pristine Cu2O(111), surface Cu atom (bonded to 2 O; 0.7 Å below the surface's top heavy atom; one of 12 alike)
functional: r2SCAN ΔSCF on r2SCAN+rVV10 geometries
remark: its lab check passed, but had no case like this; another termination may be more stable; the surface is metastable, as it has a lower form; less sure, as electrons probably drifted into a level that the hole pulls down; less sure for a transition metal in a compound
Cu 2p3/2 binding energy shift relative to the substrate peak: 0.27 eV
ΔBE_final(Cu 2p3/2) vs. substrate peak: 0.01 eV

clean Mo(110) surface, Cu atom (in C10H14CuO4; bonded to O and C, and to 3 Mo of the surface) of the adsorbed product of the step Cu(acac)2 → Cu(acac)* + acac*, at a coverage of 0.89/nm²
functional: r2SCAN ΔSCF on r2SCAN+rVV10 geometries
remark: not checked against measurements; the product may have lower forms; less sure for a transition metal in a compound
core-level Cu 2p3/2 binding-energy shift (relative to Cu bonded to 2 O and 2 C in gaseous Cu(hfac)(vtms), after adding the adsorbate-free surface's work function): -2.33 eV
initial-state part of the Cu 2p3/2 shift (relative to Cu bonded to 2 O and 2 C in gaseous Cu(hfac)(vtms), after adding the adsorbate-free surface's work function): 0.16 eV
final-state (screening) part of the Cu 2p3/2 shift (relative to Cu bonded to 2 O and 2 C in gaseous Cu(hfac)(vtms), after adding the adsorbate-free surface's work function): -2.49 eV